Ga9Zr2Y [P4/mmm], Ti-on-Zr substitution (Ti_Zr), 1 in 4 by GAM -> density of states within about 0.4 eV of the Fermi level 0.415 states/eV per atom
Mn2Al [I4/mmm], Co substituting for Mn, 1 in 18 by HSE06 (remark: doubtful: the k-mesh, or the interpolation on it, may be too coarse) -> density of states within about 0.4 eV of the Fermi level 0.556 states/eV per atom
Ba2MgF6 [I4/mmm], (100) surface, 8.0 Å film by SevenNet-0 (machine-learned potential) -> surface energy 0.4 J/m²
Ga6InP3As4 [R3m], neutral As-on-P antisite (As_P) (site 2 of 3), 42-atom cell, from the pure elements by r2SCAN -> defect formation energy 0.2 eV
Mo2CrRuN4 [P3m1] by HSE06 -> theoretical band gap 0.0 eV
AlCa2Si [Amm2] by PET-OMat-S (machine-learned potential) -> bulk modulus 43 GPa
ZnSrBa2 [P4/mmm], neutral Zn interstitial (Zn_i), 32-atom cell by r2SCAN -> density of states within about 0.4 eV of the Fermi level 1.031 states/eV per atom
V4Ni3CuO14 [P1] by MACE-MPA-0 (machine-learned potential) -> shear modulus (Hill average) 25.15 GPa, Young's modulus (Hill average) 64.81 GPa, highest zone-centre vibration of the computed cell 921.7 cm⁻¹, energy of mixing from Cu2V2O7 and Ni2V2O7 in the C2/c structure 3.110 meV/atom, Poisson's ratio (Hill average) 0.289, longitudinal speed of sound in a polycrystal 4.798 km/s
Ni2Mo [Cmcm], (001) surface, 10.4 Å film by r2SCAN -> mean distance to the nearest neighbour 2.516 Å, distance between the film's outermost nuclei 8.311 Å, shortest distance between two atoms 2.511 Å
tetragonal zircon VBiO4 by evGW0@PBEsol -> theoretical widest gap near the Fermi level 4.833 eV, theoretical gap between filled and empty levels 4.833 eV
Ga5RuSc [P4/mmm], neutral O in an interstitial position (O_i), 28-atom cell, from the pure elements by HSE06 (remark: doubtful: it includes the strain energy of another functional's geometry) -> defect formation energy -2.2 eV
CoHfSi3 [Cmmm], (100) surface, 3.8 Å film by PBEsol -> work function 4.7 eV